Computed values

Compound	Symmetry	System	Functional	Remark	Result
GaAl5As6	P3m1	-	PBEsol	without LO-TO splitting	highest phonon wavenumber at q = 0 (without LO–TO splitting) 383 cm^-1
SrCuRuGe2	I-4m2	-	r2SCAN	-	density ρ 6.957 g/cc; average nearest-neighbour interatomic distance 2.609 Å; cell length a 4.128 Å; lattice constant c 11.13 Å; Cu-site bond length averaged over the 4 nearest neighbours 2.444 Å
Zr2MoPt	Fm-3m	-	HSE06	-	volume per atom 18.1 Å^3/atom
MgInAlO4	R3m	uniaxial strain ∥ [0001]: +2%	PET-MAD-S 1.6+D3(BJ) (machine-learned potential)	-	lattice thermal conductivity (κxx + κyy + κzz)/3 at room temperature 23.99 W/m-K; lattice contribution to the thermal conductivity normal to the c axis at room temperature 29.84 W/m-K; κL along the c axis at room temperature 12.29 W/m-K; mean κ_lat of the monoisotopic crystal at room temperature 24.18 W/m-K
Mg2Cd2ZnTe5	Imm2	-	revTPSS	doubtful: it includes the strain energy of another functional's geometry	ΔHf -0.57 eV/atom
Ga2NP	P3m1	+2.4% (10-10) biaxial strain, out-of-plane dimension fixed	OFR2	doubtful: the average over energy may be far from the value at the Fermi level itself, and can even change the other way	electronic density of states near the Fermi level (within about 0.2 eV) 0.088 states/eV per atom
Si2AsN3	P21	-	PBEsol	-	volume per atom 11.5 Å^3/atom
Mo2NiGa	F-43m	at the lattice parameters of Fe2NiGa	PBEsol	-	net spin moment 0.00 μB/atom
ScNbO4	Cmc21	-	r2SCAN	-	volume per atom 12.7 Å^3/atom
Si2S3O	C2	+3% biaxial strain in the (010) plane	HSE12s	-	frequency of the lowest Γ-point optical mode (negative values denote imaginary frequencies) 96.52 cm^-1
W3Ge	P4/mmm	-	r2SCAN	-	electronic density of states near the Fermi level (within about 0.2 eV) 0.693 states/eV per atom; mean magnitude of the group velocity on the Fermi surface 4.977 10⁵ m/s; free-carrier plasma energy averaged over all directions 6.479 eV; Drude plasma frequency for light polarized in the basal plane 6.312 eV; unscreened plasma frequency along c 6.800 eV; ρ × λ (directional average) 7.519 10⁻¹⁶ Ω m²
LuSc2InN4	Pmmm	-	MGGAC	-	theoretical Eg 1.17 eV
V3Pb	Pm-3n	at the lattice parameters of V3Pt	SCAN	-	electronic density of states near the Fermi level (within about 0.2 eV) 1.125 states/eV per atom
Rb2CdI3Cl	Immm	at the lattice parameters of Rb2MgI3Cl	PBEsol	-	theoretical Eg 1.82 eV
ZrCdIn2	P4/mmm	-	WC	-	theoretical Eg 0.00 eV
LaIrZn	P-6m2	uniaxially strained by +2.4% along [1-100], zero transverse strain	r2SCAN	-	average nearest-neighbour interatomic distance 2.752 Å; shortest Ir nearest-neighbour distance 2.525 Å; first-shell Ir bond distance (max.) 2.536 Å